{"formula": "HfSi5N8", "sg": "I-4", "case": "+1% (001) biaxial strain", "xc": "DFT-LDA", "calculated E_gap [eV]": 3.3}
{"formula": "Pd2PSb2Cl", "sg": "P2_1", "xc": "r²SCAN", "N(E) within ~0.4 eV of EF [states/eV per atom]": 0.274}
{"formula": "ordered In0.75Al0.25P", "sg": "R-3m", "case": "uniaxial strain ∥ [0001]: +1.5%", "xc": "r²SCAN", "lattice parameter a [Å]": 3.791, "cell length c [Å]": 37.95, "density [g/cm3]": 5.224, "mean nearest-neighbor separation [Å]": 2.673, "d_min(P–first shell) [Å]": 2.576, "largest P–ligand distance in the first coordination shell [Å]": 2.770}
{"formula": "Au2Ga2C3", "sg": "R3m", "xc": "r²SCAN", "N(E) within ~0.2 eV of EF [states/eV per atom]": 0.378}
{"formula": "NiCdF6", "sg": "R-3", "case": "uniaxial strain ∥ [0001]: -2%", "xc": "GGA-PBEsol", "calculated E_gap [eV]": 1.3}
{"formula": "AgAl7", "sg": "Fm-3m", "xc": "MACE-MPA-0 (machine-learned potential)", "heat of formation [eV/atom]": 0.0}
{"formula": "LaPtSbO6", "sg": "P312", "xc": "mTASK", "calculated E_gap [eV]": 3.3}
{"formula": "CrFe2Ni9", "sg": "P4/mmm", "xc": "DFT-LDA", "softest optical mode frequency at q = 0 (negative if unstable) [1/cm]": 122.6}
{"formula": "Sn2CdS3", "sg": "I4/mmm", "xc": "DFT-LDA", "V/N [Å³/atom]": 22}
{"formula": "CsCuBr3", "sg": "I4/mmm", "xc": "WC", "remark": "doubtful: it includes the strain energy of another functional's geometry", "heat of formation [eV/atom]": -1.1}
{"formula": "CrPt6Cu", "sg": "I4/mmm", "xc": "DFT-LDA", "N(E) within ~0.4 eV of EF [states/eV per atom]": 1.069, "spin polarization near the Fermi level [%]": 19.67, "max. atomic spin moment ms [μ_B]": 2.233}
{"formula": "C26H10F2N4S2", "sg": "P-1", "case": "at 2 GPa", "xc": "HLE17", "remark": "doubtful", "CBM effective mass [m_e]": 1.26}
{"formula": "MgCd3Zn2S6", "sg": "P3m1", "case": "-3% (11-20) biaxial strain", "xc": "HSE", "CBM effective mass [m_e]": 0.21}
{"formula": "Ag3Mg2F7", "sg": "I4/mmm", "case": "16 GPa", "xc": "HSE", "calculated min. direct gap [eV]": 4.022, "median photon energy of the optical transitions [eV]": 13.70}
{"formula": "Sc2Cr2CSi2", "sg": "C2/m", "case": "at 12 GPa", "xc": "DFT-LDA", "N(E) within ~0.2 eV of EF [states/eV per atom]": 0.372}
{"formula": "V2Ni2Au", "sg": "P4/mbm", "xc": "HSE", "N(E) within ~0.2 eV of EF [states/eV per atom]": 0.588}